{"compound": "reaction Ru(C2H5)Cp(CO)2* → RuCp(CO)2* + C2H5* on Ru(10-15)", "method": "rev-vdW-DF2", "Ru-C distance in the transition state (breaking bond) [Å]": 2.73, "magnitude of the transition state's imaginary frequency (rigid slab) [cm-1]": 397, "net Bader charge on the adsorbate in the transition state [e]": -0.93, "zero-point correction to the forward barrier [eV]": 0.00}
{"compound": "undoped tetragonal HfO2 (P42/nmc) with charge-uncompensated vacancies on 4.69% of O sites", "system": "Hf32O61 supercell, zero stress", "method": "HSE06 on r2SCAN+rVV10 geometries", "remark": "not checked against measurements", "calculated band gap (counting any defect levels) [eV]": 2.03}
{"compound": "trimethylgallium adsorbed on clean In0.5Ga0.5As(110)", "system": "not dissociated, surface concentration 0.69E14 cm-2", "method": "r2SCAN+rVV10", "remark": "the alloy is an ordered stand-in; at best metastable, as a reacted form is lower in r2SCAN+rVV10", "deformation energy of the surface [eV]": 0.17, "deformation energy of the adsorbate [eV]": 0.51, "interaction energy of the deformed adsorbate and surface [eV]": -1.74, "nonlocal dispersion term of the adsorption energy [eV]": -0.35}
{"compound": "gas-phase dissociation Mo(SiH3)F5⁺ (rearranged) → MoF5 + SiH3⁺", "method": "ωB97M-V//ωB97X-D3(BJ)", "remark": "not checked against measurements", "dissociation energy at 0 K [eV]": 2.27}
{"compound": "amorphous In-Ga oxide (In:Ga = 3:1)", "system": "O atom (bonded to 4 In; 3.80 Å from the defect) at interstitial H (charge +1; as a hydroxyl; nearest metals In at 2.7 Å, In at 2.8 Å, In at 2.8 Å, Ga at 3.0 Å and In at 3.2 Å)", "method": "r²SCAN", "remark": "not checked against measurements; a learned potential made the glass; includes a lasting rearrangement of the glass; without the cell's charged background, about 0.2 eV higher per unit of positive charge; with the core hole its sign may differ", "initial-state O 1s binding-energy shift (relative to its element's mean in the defect-free film) [eV]": -0.06, "initial-state O 1s binding-energy shift (relative to the same atom without the defect) [eV]": -0.04}
{"compound": "atomic F adsorbed on bare θ-TaN(0001), ending in Ta", "system": "surface coverage 1.12 /nm²", "method": "rev-vdW-DF2", "remark": "the surface is metastable, as it has a lower form", "shortest bond from adsorbate F to surface Ta [Å]": 2.19}
{"compound": "Σ13 (320) twin boundary in B20 CoSi", "method": "r²SCAN", "remark": "not checked against measurements; r2SCAN probably overstates its magnetism", "work of separation to the crystal's plain, relaxed faces [J/m²]": 2.75}
{"compound": "4H-silicon carbide", "system": "substitutional P impurity at the Si site (P_{Si}), 4H structure, net charge +1, C3v-symmetric geometry", "method": "PBEsol at r2SCAN's lattice", "mean distance from P to 4 C neighbours (for the defect's P) [Å]": 1.819}
{"compound": "vacant O site near the boundary between non-crystalline SiO2 and non-crystalline InGaZnO4 (model 2)", "system": "interface 2, depth 0.5 Å into a-SiO2, CN(Si) = 1, CN(Zn) = 2", "method": "HISS", "remark": "one site in one model; shallow levels aren't counted; includes a wider rearrangement of the stack", "stable charge with the Fermi level at the VBM of amorphous InGaZnO4 [e]": 2, "stable charge with the Fermi level at the CBM of amorphous InGaZnO4 [e]": 0.00}
{"compound": "ferroelectric Pca2_1 Hf0.5Zr0.5O2(001) film sandwiched between Ru(0001) electrodes under short-circuit conditions", "system": "tFE = 8 cation layers, ordered cations, hcp-Ru strained to the FE lattice, abrupt monodomain model, P vs. cubic fluorite", "method": "r2SCAN+rVV10", "remark": "the same calculation in HSE06 missed its lab check; the electrode is strained by up to 5.9%", "electron barrier (interface that the polarization points away from) [eV]": 2.14, "electron barrier (interface that the polarization points toward) [eV]": 2.35, "hole barrier (interface that the polarization points away from) [eV]": 2.48, "hole barrier (interface that the polarization points toward) [eV]": 2.27}
{"compound": "normal Hf-O bond near the interface of a-HfO2 on a-InGa3Zn2O8", "system": "1.6 Å into the amorphous HfO2 from interface 2, total charge 0, reaction: Hf-O + H2 → Hf-H + H-O", "method": "r2SCAN+rVV10", "remark": "one path at one site in one model; not checked against measurements", "energy of the initial state relative to the neutral site alone and H2 in the gas [eV]": 0.51, "energy of the transition state relative to the neutral site alone and H2 in the gas [eV]": 1.40, "energy of the final state relative to the neutral site alone and H2 in the gas [eV]": 1.10}
{"compound": "diamond cubic silicon", "system": "N interstitial defect (N_{i}), total magnetization (μB): 1 for q = 0, 0 for q = -1, metastable minimum for q = -1", "method": "HISS", "remark": "such values missed their lab check", "vertical photoionization energy (electron release from charge -1) [eV]": 0.35, "vertical emission energy if radiative (hole capture at charge -1) [eV]": 1.08}